According to r2SCAN+rVV10, the reaction Hf(NMe2)4 → C8H23HfN4* + H* (by C-H scission; Hf(NMe2)4 = tetrakis(dimethylamido)hafnium) at a full inhibitor layer of hexafluoroacetylacetone (enol) (bound by Hhfac → C5HO2F6* + ½ H2; 2.5 per nm²), less one molecule per cell, on Ru(0001) (clean surface) (1.57 nm² cell) (remark: not checked against measurements) has an E_TS relative to the separated reactants of -1.54 eV, an E_TS − E_IS, with the adsorbed state as initial state (IS) of 0.18 eV, a transition-state energy difference between the inhibited and uninhibited surfaces (inhibited − uninhibited, each at its best site) of 2.03 eV and an energy of the adsorbed products relative to the separated reactants of -1.95 eV. According to rev-vdW-DF2//r2SCAN+rVV10, the reaction Ru(tmm)(CO)3 → Ru(tmm)(CO)2* + CO (Ru(tmm)(CO)3 = tricarbonyl(trimethylenemethane)ruthenium) at a full inhibitor layer of trimethoxy(phenyl)silane (bound by SiPh(OMe)3 + H* → SiC8H11O2* + CH4O; 2.1 per nm²) on a-SiO₂ slab with 4.1 surface OH per nm² (1.45 nm² cell) (remark: not checked against measurements; one patch of a glass that a learned potential made; the slab has a lower form) has an E_TS relative to the separated reactants of 2.09 eV, an E_TS − E_IS, with the adsorbed state as initial state (IS) of 2.67 eV, a transition-state energy difference between the inhibited and uninhibited surfaces (inhibited − uninhibited, each at its best site) of 1.01 eV, an energy of the adsorbed products relative to the separated reactants of 1.74 eV and a net reaction energy with reactants and products at infinite separation of 1.90 eV.